DFT results

RbNbCl6 (space group R-3m), S substituting for Cl, 1 in 24; HSE06; theoretical E_gap (HOMO-LUMO): 1.435 eV; net spin magnetisation per cell: 1 Bohr magnetons; maximum local spin moment: 0.597 Bohr magnetons
Hf3RhPd2Al3, (10-10)-oriented film, ca. 12 Å thick, in the ordered crystal's own setting, outermost Pd sites occupied by Li; HISS; theoretical band gap: 0.00 eV
Mn2AlSi (space group P4/mmm), Sb on the Si site (SbSi), substitution level 1/8; PBEsol; length of lattice vector a: 2.895 Å; cell length c: 5.625 Å; average of the 8 shortest interatomic distances from the doping site: 2.493 Å; volume change per atom: 2.278 %
Ta7BiGa4C4 (space group Cm), small pair separation; PBEsol; closest separation of the Bi atom pair: 3.104 Å
NiTi (001) (space group P2_1/m), 13.9-Å-thick slab; r²SCAN; density of states N(E) averaged over approximately E_F ± 0.2 eV: 0.575 states/eV per atom
Pb5Sn2S7 (space group P-1), neutral Pb vacancy (VPb) (site 3 of 3), 28-atom host supercell, chemical potentials taken from the elemental phases; HSE06 (remark: doubtful: it includes the strain energy of another functional's geometry); ΔE_f: 1.44 eV
Pt3Ag2 (110) (space group I4/mmm), 7.8-Å-thick slab; r²SCAN; mean NN distance: 2.752 Å; extent of the slab's atomic coordinates along the surface normal: 6.209 Å; separation of the closest pair of atoms: 2.678 Å
PdNb2S4Se2 (space group C2/m), Au on the Pd site (AuPd), substitution level 1/5; rev-vdW-DF2; density of states N(E) averaged over approximately E_F ± 0.4 eV: 0.195 states/eV per atom
YAu2 (001) (space group I4/mmm), 13.4-Å-thick slab; LDA; density of states N(E) averaged over approximately E_F ± 0.2 eV: 0.638 states/eV per atom
CoN2O2I (space group Pnma), neutral O vacancy (VO) (site 1 of 2), simulation box of 48 atoms; SCAN0; theoretical largest eigenvalue gap in the neighborhood of the Fermi level: 2.929 eV; theoretical E_gap (HOMO-LUMO): 2.929 eV
TiSn4S9Se (space group P1); CAM-B3LYP; theoretical largest eigenvalue gap in the neighborhood of the Fermi level: 3.356 eV; theoretical E_gap (HOMO-LUMO): 3.356 eV
Ca2VO3 (space group Immm); HSE06; theoretical largest eigenvalue gap in the neighborhood of the Fermi level: 3.576 eV; theoretical E_gap (HOMO-LUMO): 3.576 eV; maximum local spin moment: 2.409 Bohr magnetons